Within DFT-PBEsol, Cd3Ga2O6 (No. 160) (uniaxially strained by +3% along [11-20], zero transverse strain) is found to have an energy relative to the unstrained cell of 4.529 meV/atom and a uniaxial stress, positive in tension of 3.844 GPa. ZrSn3S8 (No. 166) (under uniaxial strain of +0.8% in the [0001] direction) was studied in PET-OMat-S (machine-learned potential), where its energy relative to the unstrained cell equals 0.321 meV/atom and its uniaxial stress, positive in tension equals 0.539 GPa. Within PET-OMat-S (machine-learned potential), rock-salt SiC (Fm-3m) (+3.6% uniaxial strain along [111]) is found to have an energy relative to the unstrained cell of 23.70 meV/atom and a uniaxial stress, positive in tension of 23.10 GPa. TaVO5 (Cm) (+3% uniaxial strain along [100]) was studied in PET-OMAD-S (machine-learned potential), where its energy relative to the unstrained cell equals 6.464 meV/atom and its uniaxial stress, positive in tension equals 5.527 GPa.